Calculations on Sc diffusion via vacancies in Ti$_{2}$CN (I4$_{1}$/amd) (ordered-alloy cell, substitutional defect at Ti as a complex with a Ti monovacancy) with optB86b-vdW on r2SCAN geometries (remark: the same calculation in r2SCAN missed its lab check; diffusion in real samples may be far faster) yield an E$_{a}$ for diffusion, equilibrium c$_{v}$, vs. bulk Ti of 10.30 eV.
Calculations on a lone W adatom on 1.5% biaxially compressed Au(111) with r2SCAN+rVV10 (remark: this method missed its lab check on metal adatoms; one such structure, met by chance) yield an E$_{ad}$ from the free atom, after surface incorporation or rearrangement of -4.856 eV.
With rev-vdW-DF2, we obtain for (CH3)2NNH2* dissociation into N(CH3)2* and NH2* on Mo(110) with 2.9 preadsorbed (CH3)3CN per nm² (1.75 nm² cell) (remark: this method missed its lab check on clean surfaces' barriers; any barrier to entering the layer is left out) a transition-state energy relative to the gas-phase reactant of -0.16 eV.
Calculations on the reactant-side complex (gas-phase protolysis, NiClF + HF → NiF$_{2}$ + HCl) (triplet spin state) with PW6B95-D3(BJ)//ωB97X-D3(BJ) (remark: not checked against measurements) yield an enthalpy at 298 K with respect to the infinitely separated reactants of -52.5 kJ mol⁻¹.
With LAK on r2SCAN geometries, we obtain for a Ga atom (neighbours O at 1.83, 1.84 and 1.90 Å; H at 1.65 Å; nearest metal Ga at 3.04 Å; 1.65 Å from the defect) at an O vacancy holding one H (charge 0; as H on metal; the missing O was bonded to 1 Ga and 3 Zn; nearest metals Zn at 1.7 Å, Zn at 2.0 Å, Zn at 2.1 Å, Ga at 2.2 Å and Zn at 3.3 Å) in amorphous Ga-Zn oxide (Ga:Zn = 1:2) (remark: a learned potential made the glass; this form is never the stable one in HSE06) a site-projected s spin magnetisation (PAW sphere) of 0.032 electrons, an atomic p spin population (PAW sphere) of 0.044 electrons and a d-projected spin population within the atomic PAW sphere of 0.006 electrons.
Calculations on inward diffusion of S at the Al/Rh-terminated RhAl(110) surface (1.3 S atoms/nm², from its most stable site on the surface to that 2.15 to 4.3 Å deep) with r2SCAN+rVV10 on rescaled rev-vdW-DF2 geometries (remark: not checked against measurements; the saddle leads to a state with a displaced host atom) yield an overall ΔE‡ (no ZPE correction) of 6.92 eV.
With r2SCAN+rVV10, we obtain for a single Al adatom on uncoated TaC(100) a nearest-neighbor C distance at the lowest-energy site of 1.99 Å, a height above the topmost atom of the clean surface at the most stable adsorption site of 1.89 Å, a Bader charge in the ground-state adsorption site of 0.62 e and an abs(m$_{s}$) of the adatom from Hirshfeld partitioning, lowest-energy adsorption site of 0.00 μB.
Calculations on polar orthorhombic (Pca21) HfO2 with La on 3.12% of the cation sites and V on 3.12% of the cation sites (stress-free, one quasi-random Hf30LaVO64 cell, uniform polarization reversal through the tetragonal structure) with DFT (PBEsol) (remark: not checked against measurements; the tetragonal structure is distorted) yield an energy barrier for polarization reversal of 47.9 meV per formula unit, a reaction energy of polarization switching, E$_{final}$ − E$_{initial}$, without dopant rearrangement of -8.9 meV per formula unit and a spontaneous polarization P$_{s}$ (half the switched charge along c) of 49.3 μC/cm².
With RPBE//rev-vdW-DF2, we obtain for H* on Ir(111) with 2.9 pre-adsorbed I* per nm² (in-plane cell area 1.03 nm²) (remark: the same calculation in rev-vdW-DF2 missed its lab check on clean surfaces) an E$_{f}$ [reference species: H$_{2}$(g)] of -0.32 eV and a coverage-induced change in adsorption energy from the clean surface (positive if weaker) of 0.06 eV.
With HSE06 hybrid DFT, we obtain for a Zr–Zr defect pair ($\mathrm{Zr_{Al}}$–$\mathrm{Zr_{Al}}$) in wurtzite AlN (P6$_{3}$mc) (minimum-energy configuration at every charge state) (remark: not checked against measurements) a ΔE^f (q = +1, E$_{F}$ = E$_{v}$, hydrostatic, ΔV/V$_{0}$ = -1.5%) of 367 meV, a ΔE^f (q = +1, E$_{F}$ = E$_{v}$, hydrostatic, ΔV/V$_{0}$ = +1.5%) of -354 meV, an E$_{form}$(ε$_{biax}$ = -2%) − E$_{form}$(ε$_{biax}$ = 0), (001) plane, q = +1, E$_{F}$ = E$_{V}$ of 610 meV, an E$_{form}$(ε$_{biax}$ = +2%) − E$_{form}$(ε$_{biax}$ = 0), (001) plane, q = +1, E$_{F}$ = E$_{V}$ of -666 meV, a strain-induced shift in formation energy for the lowest-energy defect orientation, uniaxial stress along [100], -1% strain, q = +1, E$_{F}$ = E$_{VBM}$ of 78 meV and a strain-induced shift in formation energy for the lowest-energy defect orientation, uniaxial stress along [100], +1% strain, q = +1, E$_{F}$ = E$_{VBM}$ of -129 meV.
With LAK on r2SCAN geometries, we obtain for an O atom (bonded to 2 Ga and 1 Zn; 3.67 Å from the defect) at interstitial H (charge +1; as a hydroxyl; nearest metals Ga at 2.4 Å, Zn at 2.5 Å, Ga at 2.8 Å, Zn at 2.9 Å and Ga at 3.1 Å) in amorphous In-Ga-Zn-O (In:Ga:Zn = 3:2:1) (remark: such values missed their lab check; a learned potential made the glass) a ¹⁷O quadrupole coupling C_Q (eQV_zz/h) of 5.13 MHz.
With G0W0@ωB97X-D3(BJ)//ωB97X-D3(BJ), we obtain for gaseous SnH(OMe) (name: hydrido(methoxo)tin) (remark: not checked against measurements) a binding energy of occupied level 8 counted down from the HOMO, degenerate levels counted once of 29.9 eV.
With PBEsol on HSE06 geometries, we obtain for a substitutional Ge impurity at the Y site in bixbyite Y$_{2}$O$_{3}$ (charge 0, spin 1/2, on the Y site with 6 O at a mean 2.28 Å, about C3 symmetry, nucleus: Y with 6 O at 2.24 to 2.35 Å, 3.79 Å from the atom with the most spin, mean of 3 alike) (remark: this charge is never the stable one; the isotropic part lacks core polarization) an isotropic part of the ⁸⁹Y hyperfine tensor of -6.79 MHz and an axial component b of the ⁸⁹Y hyperfine tensor (where A∥ = a + 2b) of -0.69 MHz.
With HSE06 hybrid DFT, we obtain for a N–Sr defect pair ($\mathrm{N_{O}}$–$\mathrm{Sr_{Hf}}$) in HfO$_{2}$ (Pca2$_{1}$) (charge 0, spin 1/2, on the O site with 3 Hf at a mean 2.10 Å, about C1 symmetry, nucleus: Sr with 7 O at 2.34 to 2.92 Å and 1 N at 2.71 Å, part of the defect, 2.71 Å from the atom with the most spin) (remark: the electron may be partly the host's own; the isotropic part lacks core polarization) a ⁸⁷Sr A-tensor principal component with the smallest absolute value of -0.20 MHz, an intermediate-magnitude principal value of the ⁸⁷Sr hyperfine tensor of 0.72 MHz and a largest-magnitude principal value of the ⁸⁷Sr hyperfine tensor of 0.91 MHz.
With RPBE//rev-vdW-DF2, we obtain for the reaction HCl* → Cl* + H* on Ni-terminated δ-Ni2Si(100) (axes b < a < c) precovered with 2.9 PF3 per nm² (in-plane cell area 1.05 nm²) an activation energy from the adsorbed reactant of 0.09 eV and a reverse activation barrier from the separately adsorbed products of 1.09 eV.
With LAK on r2SCAN geometries, we obtain for an O atom (bonded to 3 Ga; 2.63 Å from the defect) at an O vacancy with one H 3.2 Å away (charge -1; as H on metal; the missing O was bonded to 3 Ga; the metals nearest to the vacant site are Ga at 1.6 Å, In at 1.8 Å, Ga at 2.1 Å, Ga at 3.1 Å and Ga at 3.4 Å) in amorphous In-Ga oxide (In:Ga = 1:5) (remark: such values missed their lab check; a learned potential made the glass; metals trap two of the electrons, and in HSE06 such forms are almost never as stable as charge +1) a ¹⁷O quadrupole coupling C_Q (eQV_zz/h) of 5.57 MHz.
Calculations on the reaction Al(CH3)2* → AlCH3* + CH3* (decomposition of an adsorbed fragment; the group's CH3 moves to a surface Ga atom that is bonded to its site, and its Al atom bonds to a surface As atom that is two bonds from its site) at two bonded surface atoms (Ga-CH3 and As-Al(CH3)2) on otherwise clean GaAs(110) (1.35 nm² cell) with transition-state theory on RPBE//r2SCAN+rVV10 (remark: r2SCAN+rVV10 missed its lab check on barriers; the surface rearranged as it relaxed) yield a common logarithm of the rate constant in s⁻¹ for going from the path's initial state over the barrier at 400 °C of 7.9, a common logarithm of the rate constant in s⁻¹ for going from the path's initial state over the barrier at 550 °C of 8.7 and a common logarithm of the rate constant in s⁻¹ for going from the path's initial state over the barrier at 700 °C of 9.2.
Calculations on an In atom (bonded to 7 O; 3.90 Å from the defect) at an O vacancy holding one H (charge -1; as H on metal; the missing O was bonded to 1 In, 2 Ga and 1 Zn; nearest metals Ga at 1.6 Å, Ga at 1.6 Å, Zn at 2.1 Å, In at 2.1 Å and In at 3.7 Å) in amorphous In-Ga-Zn-O (In:Ga:Zn = 2:1:1) with LAK on r2SCAN geometries (remark: such values missed their lab check, which had only other elements; a learned potential made the glass; it may ionize in a larger cell; metals trap two of the electrons, and in HSE06 such forms are almost never as stable as charge +1) yield a quadrupole coupling constant C_Q of ¹¹⁵In of -334 MHz.
With G0W0@ωB97X-D3(BJ)//ωB97X-D3(BJ), we obtain for gaseous TeOCl2 (name: dichlorooxotellurium) a binding energy of occupied level 1 counted down from the HOMO, degenerate levels counted once of 10.8 eV.
Calculations on interstitial H in amorphous In-Sb oxide (In:Sb = 5:1) (mean over sites) with DD-PBE0 (remark: a learned potential made the glass; not checked against measurements) yield a lowest single-hop barrier, charge +1, proton hopping to another O of 0.69 eV.
Calculations on an O atom (bonded to 1 Ga and 4 Zn; 3.01 Å from the defect) at an O vacancy (charge 0; the missing O was bonded to 1 In, 1 Ga and 2 Zn; nearest metals Zn at 1.6 Å, Zn at 1.6 Å, In at 2.0 Å, Ga at 2.3 Å and Zn at 3.3 Å) in amorphous In-Ga-Zn oxide (In:Ga:Zn = 2:1:3) with r2SCAN meta-GGA (remark: such values missed their lab check; a learned potential made the glass) yield a ¹⁷O quadrupole coupling C_Q (eQV_zz/h) of 1.21 MHz and a quadrupolar asymmetry parameter η$_{Q}$ of 0.89.
With r2SCAN meta-GGA, we obtain for Ge diffusion via vacancies in Ru$_{2}$Al$_{3}$ (I4/mmm) (occupying the Al lattice site, associated with a missing Al atom) (remark: not checked against measurements) an E$_{b}$(solute–vacancy), with E$_{b}$ > 0 for attraction of 0.20 eV.
Calculations on Au diffusion via vacancies in Ta$_{2}$C (P-3m1) (occupying the Ta lattice site, associated with a missing Ta atom) with PBEsol on r2SCAN geometries (remark: not checked against measurements) yield an E$_{b}$(solute–vacancy), with E$_{b}$ > 0 for attraction of 0.96 eV.
With TASK on r2SCAN geometries, we obtain for cubic BN (F-43m) with a 3.12% Ge fraction on the B sublattice (2.7×10²¹ cm⁻³) (without spin-orbit coupling, periodic arrangement of neutral dopant atoms, undoped bulk r2SCAN cell dimensions) (remark: not checked against measurements) an E$_{F}$ − E$_{C}$ (undoped host with the same number of electrons in jellium) of 0.790 eV.
Calculations on the aqueous reaction H2O + SiF3(CH2OH) → CH3OH + SiF3(OH) (undissociated molecules at 1 mol/L in pure water, no explicit solvent) with ωB97M-V/C-PCM//B3LYP-D4 (remark: checked against only a few measurements) yield a reaction Gibbs energy Δ$_{r}$G at 25 °C of -116.5 kJ mol⁻¹.
With r2SCAN+rVV10, we obtain for Al/P co-substituted Hf$_{0.5}$Zr$_{0.5}$O$_{2}$ (monoclinic, P21/c) with cation fractions of 6.25% and 6.25%, respectively (fully relaxed Hf$_{14}$Zr$_{14}$Al$_{2}$P$_{2}$O$_{64}$ supercell, one special quasi-random structure) (remark: a more distorted form of the stress-free monoclinic phase is lower) a mean Z* of Al of 3.38 e, a mean Z* of Hf of 5.11 e, a mean Z* of Zr of 5.18 e, a mean Z* of P of 4.07 e and a mean Z* of O of -2.48 e.
With binary-encounter-Bethe (BEB) theory on G0W0 levels//ωB97X-D3(BJ), we obtain for gaseous TeO2(OH)2 (name: dihydroxodioxotellurium) (remark: not checked against measurements) an electron energy at the ionization cross section maximum of 90 eV.
Calculations on the gas-phase dissociative electron attachment e⁻ + MgCp2(OH2) → MgCp(OH2) + Cp⁻ with ωB97M-V//ωB97X-D3(BJ) (remark: not checked against measurements) yield a thermochemical reaction threshold ΔE(0 K) of 1.72 eV.
Calculations on a shorted capacitor of tetragonal (P4mm) PbZr0.5Ti0.5O3 (001) between TiN(001) electrodes (16 cation planes thick, ending in (Zr,Ti)O2 below and PbO above, ordered alloy, rock-salt TiN strained to fit the film, abrupt single-domain model, polarized toward the top interface, at the interface that the polarization points away from) with r2SCAN+rVV10 (remark: not checked against measurements; the electrode is strained by up to 5.5%) yield a Zr(film)–Ti(electrode) contacts per unit interface area of 12.6 per nm², a minimum Zr(film)–Ti(electrode) interatomic distance d$_{min}$ of 3.13 Å and an average Zr(film)–Ti(electrode) bond length of 3.13 Å.
Calculations on B on Ga's site next to interstitial Be in wurtzite GaN (P63mc) (charge 0, C1 but nearly Cs symmetry, local vibrational mode: the highest of 13, mainly a stretch of N-B) with r2SCAN meta-GGA yield a mode kinetic energy fraction on the defect B of 0.59, a fractional contribution to the kinetic energy of the mode from one nitrogen atom located 1.43 Å from the defect boron of 0.36, a mode kinetic energy fraction on the defect Be of 0.03 and an angle of the mode eigenvector to the crystallographic c axis at the defect's boron atom of 8 deg.
Calculations on an O atom (bonded to 2 In and 2 Zn; 3.32 Å from the defect) at interstitial H (charge -1; as H on metal; nearest metals Zn at 1.6 Å, Zn at 1.9 Å, In at 2.2 Å, Zn at 3.0 Å and In at 3.4 Å) in amorphous In-Zn oxide (In:Zn = 1:2) with r2SCAN meta-GGA (remark: not checked against measurements; a learned potential made the glass; usually not the lowest form at this charge; without the cell's charged background, about 0.2 eV higher per unit of positive charge; with the core hole its sign may differ) yield an O 1s XPS binding energy shift (initial-state approximation) referenced to the mean of all O sites in the defect-free film of 0.10 eV and an O 1s binding energy shift without final-state effects, relative to the same atom in the absence of the defect of 0.10 eV.
Calculations on CH2CHCH2 adsorbed on Si-terminated NiSi2(111) precovered with 2.6 Si per nm² (1.15 nm² cell) with rev-vdW-DF2 yield a minimum adsorbate–surface C–Si distance of 1.93 Å, a maximum C–H bond distance in the adsorbate of 1.11 Å and a longest C-C bond length in the adsorbate of 1.57 Å.